Computed values

1. tetragonal Br<sub>6</sub>Rb<sub>2</sub>Te: r2SCAN+rVV10 net moment 0.0 μB/atom
2. NaVO<sub>3</sub>·H<sub>2</sub>O in #33: an optimally tuned hybrid theoretical band gap 5.6 eV
3. LuO<sub>4</sub>Pa in #141: r2SCAN energy of formation -4.0 eV/atom
4. Os<sub>2</sub>Si<sub>2</sub>U in #139: r2SCAN volume 17 Å³/atom